First-principles data

We ran LDA on a substitutional carbon impurity at the germanium site (next to 2 Si and 2 Sn) in orthorhombic ordered Sn0.125Si0.375Ge0.5 [Amm2] (1/16 substitution) (remark: doubtful: it includes the strain energy of another functional's geometry) and found that its substitution energy is 1.01 eV.
When a substitutional nitrogen impurity at the oxygen site (site 1 of 2) in tetragonal ordered Hf0.5Zr0.5SiO4 [I-4] (1/16 substitution) is calculated with r2SCAN (remark: doubtful: it includes the strain energy of another functional's geometry), the substitution energy is 5.02 eV.
When Au substituting for Mg in Mg [Fm-3m] (1 in 27) is calculated with r2SCAN, the substitution energy is -1.10 eV.
We ran r2SCAN on a substitutional gallium impurity at the zinc site in trigonal Mg3Zn2CdO6 [P31m] (1/6 substitution) and found that its substitution energy is -0.21 eV.
We ran PET-OMAD-S (machine-learned potential) on Se substituting for S (site 4 of 4) in 6R-TaS2 [R3m] (1 in 16) (remark: doubtful: it includes the strain energy of another functional's geometry) and found that its substitution energy is 0.54 eV.
When a substitutional carbon impurity at the phosphorus site in tetragonal InP [I-4m2] (1-in-16 doping, with -1.5% equibiaxial strain parallel to (001)) is calculated with PBE+D4 (remark: doubtful: it includes the strain energy of another functional's geometry), the substitution energy is 3.13 eV.
When a substitutional bismuth impurity at the tellurium site (site 3 of 5) in trigonal Ge2InSbTe5 [P3m1] (1/20 substitution) is calculated with r2SCAN (remark: doubtful: it includes the strain energy of another functional's geometry), the substitution energy is 0.66 eV.
When a substitutional iodine impurity at the selenium site (site 4 of 4) in trigonal Hf2ZrSe4Te2 [P3m1] (1/16 substitution) is calculated with r2SCAN+D3(BJ), the substitution energy is 0.70 eV.
We ran MACE-MPA-0 (machine-learned potential) on a substitutional copper impurity at the lithium site (next to 2 Fe, 4 Li and 4 N) in monoclinic Li3FeN2 [C2/c] (1/12 substitution) and found that its substitution energy is 1.61 eV.
We ran PBE on a substitutional silicon impurity at the boron site (next to 5 B and 1 P) in rhombohedral B6P [R-3m] (1/24 substitution) and found that its substitution energy is 3.73 eV.
We ran PBEsol+D3 on a substitutional tellurium impurity at the arsenic site (8-fold site) in tetragonal RbZn4As3 [P4/mmm] (1/12 substitution) (remark: doubtful: it includes the strain energy of another functional's geometry) and found that its substitution energy is 0.52 eV.
We ran MACE-MPA-0 (machine-learned potential) on a substitutional bismuth impurity at the molybdenum site (site 1 of 3) in orthorhombic Mo3ReS8 [Pmm2] (1/6 substitution) (remark: doubtful: it includes the strain energy of another functional's geometry) and found that its substitution energy is 6.23 eV.
We ran r2SCAN on a substitutional scandium impurity at the titanium site (next to 4 Mo, 6 Si and 2 Ti) in orthorhombic ordered TiW0.5Mo0.5Si2 [Pmm2] (1/8 substitution) (remark: doubtful: it includes the strain energy of another functional's geometry) and found that its substitution energy is 0.57 eV.
When a substitutional tin impurity at the indium site in trigonal ordered In0.5Al0.5P0.5Sb0.5 [P3m1] (1/9 substitution) is calculated with r2SCAN, the substitution energy is 1.03 eV.
When a substitutional tin impurity at the germanium site in tetragonal ordered YTiGe0.5Si0.5 [P4mm] (1/4 substitution) is calculated with LDA, the substitution energy is 0.62 eV.
When a substitutional aluminum impurity at the germanium site (next to 3 S and 3 Se) in trigonal Ge3SSeTe [P3m1] (1/12 substitution) is calculated with MACE-MPA-0 (machine-learned potential) (remark: doubtful: it relaxed to a cell whose proportions differ from the given one's by over 8%), the substitution energy is -1.06 eV.
When a substitutional phosphorus impurity at the tellurium site (site 1 of 2) in epsilon-GaTe (1/16 substitution) is calculated with SevenNet-l3i5+D3(BJ) (machine-learned potential), the substitution energy is 0.36 eV.
When a substitutional yttrium impurity at the gadolinium site in tetragonal GdBi2O4I [P4/mmm] (1/4 substitution) is calculated with PBEsol, the substitution energy is -0.22 eV.
When Nb substituting for W in WMoSe2Te2 [P3m1] (1 in 4) is calculated with r2SCAN (remark: doubtful: it includes the strain energy of another functional's geometry), the substitution energy is -1.23 eV.
We ran PBE+D3(BJ) on a substitutional indium impurity at the tin site in trigonal TiSn2Se6 [P-3m1] (1/8 substitution) and found that its substitution energy is 0.30 eV.
We ran r2SCAN on a substitutional aluminum impurity at the silicon site (site 1 of 4) in monoclinic Ti3IrSi4 [Pm] (1/16 substitution) (remark: doubtful: it includes the strain energy of another functional's geometry) and found that its substitution energy is 0.53 eV.
When a substitutional chlorine impurity at the nitrogen site in osbornite (TiN) (1/16 substitution) is calculated with PBEsol (remark: doubtful: it includes the strain energy of another functional's geometry), the substitution energy is 4.02 eV.
We ran r2SCAN+SOC on a substitutional tellurium impurity at the antimony site (site 2 of 4) in rhombohedral ordered In0.25Ga0.75Sb [R3m] (1/16 substitution) (remark: doubtful: it includes the strain energy of another functional's geometry) and found that its substitution energy is 0.24 eV.
We ran PET-OMat-S (machine-learned potential) on a substitutional silver impurity at the cadmium site in alpha-CdSO4 (1/4 substitution) and found that its substitution energy is 2.89 eV.
We ran r2SCAN on Ti substituting for Sc in double perovskite Ba2ScNbO6 [Fm-3m] (1 in 4) and found that its substitution energy is 1.70 eV.
We ran PET-OMAD-S (machine-learned potential) on a substitutional arsenic impurity at the selenium site in tetragonal Pb3SSe2 [I4/mmm] (1/10 substitution) and found that its substitution energy is 1.24 eV.
When Mo substituting for Zr (site 2 of 2) in HfZr2TiN4 [P2/m] (1 in 8) is calculated with r2SCAN+rVV10 (remark: doubtful: it includes the strain energy of another functional's geometry), the substitution energy is 2.96 eV.
When a substitutional nitrogen impurity at the sulfur site in a sheet of Pt3SSe5 (1/4 substitution) is calculated with LDA (remark: doubtful: it includes the strain energy of another functional's geometry), the substitution energy is 2.74 eV.
When a substitutional tellurium impurity at the bromine site in a sheet of Ge2PBr (1/8 substitution) is calculated with PET-OMat-S (machine-learned potential), the substitution energy is 0.92 eV.
When O substituting for N (site 2 of 4) in alpha-Si3N4 [P31c] (1 in 16) is calculated with PBEsol, the substitution energy is 1.32 eV.
We ran LDA on a substitutional indium impurity at the tin site (next to 4 Ge) in trigonal ordered Sn0.25Si0.25Ge0.5 [P3m1] (1/8 substitution) and found that its substitution energy is 0.30 eV.
When a substitutional phosphorus impurity at the oxygen site in rutile-type OsO2 (1/16 substitution) is calculated with vdW-DF-C09 (remark: doubtful: it includes the strain energy of another functional's geometry), the substitution energy is 3.97 eV.